Computed values

Formula; Symmetry; Case; Functional; Result
Ga5In4Zn; P1, #1; Li dopant on a Ga site (LiGa) (site 1 of 5), 1 in every 15 substituted; r2SCAN meta-GGA; DOS within ~0.4 eV of EF 0.379 states/eV per atom
MoHfV2O8; Cmm2, #35; -; r2SCAN-L; net magnetic moment μ 0.18 μB/atom